Formula, Space group, Case, Method, Remark, Formation energy E_f [eV]
W3NbSe8, Pmm2, "neutral point defect V_Se (site 1 of 4), 24-atom simulation cell, with respect to the elemental phases", r²SCAN+D3(BJ), -, 3.55
TiZnTe4, P2/m, "neutral Te vacancy (4-fold site), 24-atom cell, from the pure elements", DFT (PBEsol), -, 1.09
SnSi5Ge6, Pmm2, "neutral Si vacancy (site 1 of 3), 24-atom cell, from the pure elements", r2SCAN meta-GGA, doubtful: it includes the strain energy of another functional's geometry, 2.63
Ni2PtIrSi4, Pm, "neutral point defect V_Ni (site 1 of 2), 32-atom simulation cell, with respect to the elemental phases", DFT (PBEsol), -, 2.15
Au2SrO4, I4_1/a, "neutral point defect V_Au, 28-atom simulation cell, with respect to the elemental phases", optB88-vdW, doubtful: it includes the strain energy of another functional's geometry, 4.34
CuMg3O4, Pm-3m, "neutral point defect V_O (next to 6 Mg), 32-atom simulation cell, with respect to the elemental phases", r2SCAN meta-GGA, -, 7.27
Al3GaO6, Cm, "neutral point defect V_Al (site 2 of 3), 30-atom simulation cell, with respect to the elemental phases", r2SCAN meta-GGA, doubtful: it includes the strain energy of another functional's geometry, 13.16
Al6ZnSiN8, Pm, "neutral point defect Al_i, 32-atom simulation cell, with respect to the elemental phases", DFT (PBE), -, 7.14